DFT results

Cd7HgSeTe7 (R3m) was studied in SevenNet-0 (machine-learned potential), where its lowest optical phonon frequency at Γ (imaginary shown as negative) equals 12.45 cm⁻¹. Within r2SCAN, orthorhombic Cs2ZnSi (Cmcm, no. 63) (-1% biaxial strain in the (001) plane) (remark: doubtful) is found to have an electron band mass of 0.49 m_e. tetragonal MoCo3 (I4/mmm, no. 139) was studied in r2SCAN, where its density of electronic states g(E) within roughly 0.2 eV on either side of the Fermi level equals 0.692 states/eV per atom, its ⟨vF⟩ equals 3.354 10⁵ m/s, its spin polarization near the Fermi level equals -25.57 % and its maximum local spin moment equals 1.423 μ_B. Within PET-OMAD-S (machine-learned potential), tetragonal Ti2ZnRh5 (I4/mmm, no. 139) is found to have a lowest optical phonon frequency at Γ (imaginary shown as negative) of 80.46 cm⁻¹. cubic LuMg2La (Fm-3m, no. 225) was studied in PBEsol, where its E_f equals -0.06 eV per atom. Ta2Ru4CoNi (P4/mmm) was studied in HSE06, where its computed band-gap energy equals 0.00 eV. orthorhombic Ba5P4 (Cmce, no. 64) was studied in r2SCAN, where its computed band-gap energy equals 1.19 eV. Within PBEsol, orthorhombic Ba2RhPdSn4 (Amm2, no. 38) (+3% biaxial strain in the (100) plane) (remark: doubtful: the k-mesh, or the interpolation on it, may be too coarse) is found to have a density of electronic states g(E) within roughly 0.2 eV on either side of the Fermi level of 0.465 states/eV per atom. Within r²SCAN+rVV10, V4HfSiN2 (P-6m2) is found to have an atomic volume of 12.0 Å3/atom. tetragonal HfTaGe (P4/nmm, no. 129) (at 2.5 GPa) was studied in LDA, where its density of electronic states g(E) within roughly 0.2 eV on either side of the Fermi level equals 0.352 states/eV per atom. Within optB86b-vdW, monoclinic NaHSe (P21/m, no. 11) (+2.25% shear strain between [001] and [010]) is found to have an electron band mass of 0.27 m_e. Within r2SCAN, rhombohedral Ir3Ni2 (R-3m, no. 166) is found to have an atomic volume of 13.0 Å3/atom.